DFT results

[DFT (r2SCAN)] AgTiPt₆ in P4/mmm: E_form = -0.51 eV per atom
[hybrid DFT (HSE06)] Mg2BeZn2Te5 in I-4m2: E_form = -0.72 eV per atom
[RPA@PBEsol] TiRuCoAl in Pmmm (remark: doubtful: it includes the strain energy of another functional's geometry): E_form = -0.63 eV per atom
[TPSS] Ag₄CuCl₅ in R3m (remark: doubtful: it includes the strain energy of another functional's geometry): E_form = -0.33 eV per atom
[DFT (PBEsol)] Sr₂LiAuIn₄ in Amm2: E_form = -0.46 eV per atom
[PET-OMat-S (machine-learned potential)] SrVAlS₄ in P4/nbm: E_form = -1.25 eV per atom
[DFT (PBEsol)] Ni₅CuIn₂ in R3̄m: E_form = -0.05 eV per atom
[DFT (r2SCAN)] Hf₂RhCu₃Al₂ in P3m1: E_form = -0.52 eV per atom